Simulation summary

bare W(110), surface W atom (bonded to 10 W, and to C of the adsorbate; level with the adsorbate-free surface's top heavy atom; one of 2 alike) beside reacted AlMe3 (split into CH3Al (on W) and 2 × CH3 (on W)), coverage 0.88 per nm²; r2SCAN on r2SCAN+rVV10 geometries (remark: other products may be lower); Q_Bader of W (ground state) 0.21 e; net Bader charge of the core-ionized tungsten atom, core-hole charge included -0.38 e
RuAl (space group Pm-3m), W-for-Al substitution; DFT (r2SCAN); partial charge on tungsten from Bader analysis 0.91 e; local magnetic moment on W 0.0 Bohr magnetons; defect relaxation volume 3.4 Å³; closest W-Ru contact 2.59 Å; closest W-Al contact 3.00 Å
α-Al2O3 (0001) (hydroxylated, bridging OH: 15.3 nm⁻²), W atom (in F5W; bonded to 5 F, and to O of the surface) of the adsorbed product of the step O-H* + WF6 → O-WF5* + HF, 0.73 nm⁻² coverage; r2SCAN on r2SCAN+rVV10 geometries (remark: the product may have lower forms; less sure, as electrons probably drifted into a level that the hole pulls down); net Bader charge of the core-ionized tungsten atom, core-hole charge included 3.15 e; Bader electrons gained by the adsorbate upon core-hole creation (overestimates the charge transfer) 0.56
2H-WS2 (space group P6_3/mmc), interstitial H atom, 2H polytype, at the measured lattice, charge +1, atom: W with 1 H at 1.85 Å and 6 S at 2.39 to 2.44 Å, 1.9 Å from the defect; DFT (r2SCAN); QTAIM atomic charge of W in the ground state 1.44 e; W Bader charge variation ΔQ with respect to the perfect lattice 0.08 e